Au2ZnAl2 in Pmmn, (100) surface, 10.7 Å film by LDA => density of states within about 0.2 eV of the Fermi level 0.303 states/eV per atom
barium copper oxide Ba<sub>2</sub>Cu<sub>3</sub>O<sub>5</sub> in Cmmm, (100) slab, film thickness 5.9 Å by optPBE-vdW => density of states within about 0.2 eV of the Fermi level 0.334 states/eV per atom
intermetallic NiCu<sub>2</sub>Al in I4/mmm, (100) slab, film thickness 5.3 Å by vdW-DF2 => density of states within about 0.2 eV of the Fermi level 0.427 states/eV per atom
intermetallic Ni<sub>5</sub>In in Cmmm, (100) slab, film thickness 7.3 Å by GAM => density of states within about 0.2 eV of the Fermi level 1.615 states/eV per atom, spin polarisation near the Fermi level -73.48 %, largest spin moment on one atom 0.607 μB